amorphous Ga-Zn oxide (Ga:Zn = 2:1), O atom (bonded to 2 Ga and 1 Zn; 3.84 Å from the defect) at an O vacancy holding two H (charge +2; as one H on metal and a hydroxyl; the missing O was bonded to 2 Ga and 2 Zn; nearest metals Ga at 1.9 Å, Zn at 1.9 Å, Ga at 2.4 Å, Zn at 2.5 Å and Zn at 3.3 Å) / HSE06 on r2SCAN geometries (remark: such values missed their lab check; a learned potential made the glass; the sign means little, as η is near 1) / ¹⁷O QCC (C_Q): 4.92 MHz
amorphous In-Ga-Zn oxide (In:Ga:Zn = 1:3:6), O atom (bonded to 1 In, 1 Ga and 2 Zn; 3.05 Å from the defect) at an O vacancy holding two H (charge +2; as one H on metal and a hydroxyl; the missing O was bonded to 3 In and 1 Zn; nearest metals In at 2.2 Å, In at 2.4 Å, Zn at 2.5 Å, In at 3.1 Å and In at 3.2 Å) / LAK on r2SCAN geometries (remark: such values missed their lab check; a learned potential made the glass) / ¹⁷O QCC (C_Q): 2.04 MHz
amorphous 5:1:6 indium-gallium-zinc oxide, O atom (bonded to 1 In, 1 Ga and 2 Zn at 1.88 to 2.17 Å), defect-free, quenched sample 5 / r2SCAN (remark: such values missed their lab check; a learned potential made the glass) / ¹⁷O QCC (C_Q): -1.73 MHz / asymmetry parameter of the nuclear quadrupole interaction: 0.41
amorphous 2:1:3 indium-gallium-zinc oxide, O atom (bonded to 2 In, 1 Ga and 1 Zn; to 1 In, 1 Ga and 1 Zn without the defect; 3.79 Å from the defect) at an O vacancy holding one H (charge +1; as H on metal; the missing O was bonded to 1 In, 1 Ga and 1 Zn; nearest metals Zn at 1.9 Å, In at 2.2 Å, In at 3.0 Å, Zn at 3.1 Å and Zn at 3.1 Å) / HSE06 on r2SCAN geometries (remark: such values missed their lab check; a learned potential made the glass; includes a lasting rearrangement of the glass) / ¹⁷O QCC (C_Q): 3.50 MHz
amorphous Ga-Zn oxide (Ga:Zn = 1:2), O atom (neighbours Ga at 1.85 Å (which has 4 O), Zn at 1.94 Å (4 O), Zn at 1.94 Å (4 O), Zn at 2.32 Å (3 O); 2.58 Å from the defect) at an O vacancy holding one H (charge -1; as H on metal; the missing O was bonded to 1 Ga and 2 Zn; nearest metals Zn at 1.5 Å, Ga at 1.6 Å, Zn at 1.9 Å, Ga at 3.2 Å and Zn at 3.2 Å) / LAK on r2SCAN geometries (remark: such values missed their lab check; a learned potential made the glass; metals trap two of the electrons, and in HSE06 such forms are almost never as stable as charge +1) / ¹⁷O QCC (C_Q): 3.52 MHz / asymmetry parameter of the nuclear quadrupole interaction: 0.54
amorphous InZnO_x (In/Zn = 2/1), O atom (bonded to 4 In; 3.16 Å from the defect) at interstitial H (charge +1; as a hydroxyl; nearest metals Zn at 2.4 Å, In at 2.5 Å, Zn at 2.5 Å, In at 2.9 Å and Zn at 3.1 Å) / HSE06 on r2SCAN geometries (remark: such values missed their lab check; a learned potential made the glass) / ¹⁷O QCC (C_Q): -1.82 MHz
amorphous In-Ga oxide (In:Ga = 1:2), O atom (bonded to 3 In and 1 Ga at 1.86 to 2.39 Å), defect-free, quenched sample 4 / r2SCAN (remark: such values missed their lab check; a learned potential made the glass) / ¹⁷O QCC (C_Q): 2.99 MHz / asymmetry parameter of the nuclear quadrupole interaction: 0.74
amorphous 3:1:2 indium-gallium-zinc oxide, O atom (bonded to 2 In and 1 Ga; 2.77 Å from the defect) at an O vacancy with one H 4.4 Å away (charge -1; as H on metal; the missing O was bonded to 3 In; the metals nearest to the vacant site are In at 1.5 Å, In at 2.2 Å, Ga at 2.5 Å, In at 2.7 Å and In at 3.5 Å) / HSE06 on r2SCAN geometries (remark: such values missed their lab check; a learned potential made the glass; it may ionize in a larger cell; metals trap two of the electrons, and in HSE06 such forms are almost never as stable as charge +1; includes a lasting rearrangement of the glass) / ¹⁷O QCC (C_Q): 5.18 MHz
amorphous InZnO_x (In/Zn = 1/5), O atom (bonded to 4 Zn; 3.53 Å from the defect) at an O vacancy (charge 0; the missing O was bonded to 4 Zn; nearest metals Zn at 1.7 Å, Zn at 1.7 Å, Zn at 1.8 Å, Zn at 2.4 Å and Zn at 3.2 Å) / LAK on r2SCAN geometries (remark: such values missed their lab check; a learned potential made the glass) / ¹⁷O QCC (C_Q): -3.08 MHz
amorphous 2:3:1 indium-gallium-zinc oxide, O atom (bonded to 2 In and 1 Ga; 3.26 Å from the defect) at an O vacancy with one H 5.5 Å away (charge +1; as H on metal; the missing O was bonded to 1 In and 2 Ga; the metals nearest to the vacant site are Ga at 1.8 Å, Ga at 2.1 Å, In at 2.3 Å, Ga at 2.8 Å and Ga at 3.3 Å) / r2SCAN (remark: such values missed their lab check; a learned potential made the glass) / ¹⁷O QCC (C_Q): 5.57 MHz / asymmetry parameter of the nuclear quadrupole interaction: 0.12
amorphous form of In$_{2}$O$_{3}$, O atom (bonded to 4 In; 3.55 Å from the defect) at an O vacancy (charge 0; the missing O was bonded to 4 In; nearest metals In at 2.0 Å, In at 2.1 Å, In at 2.3 Å, In at 2.8 Å and In at 3.4 Å) / HSE06 on r2SCAN geometries (remark: such values missed their lab check; a learned potential made the glass; the structure isn't a minimum in HSE06; it may ionize in a larger cell) / ¹⁷O QCC (C_Q): 1.01 MHz
amorphous In-Ga oxide (In:Ga = 2:1), O atom (bonded to 1 In and 2 Ga at 1.83 to 2.12 Å), defect-free, quenched sample 3 / HSE06 on r2SCAN geometries (remark: such values missed their lab check; a learned potential made the glass) / ¹⁷O QCC (C_Q): 4.99 MHz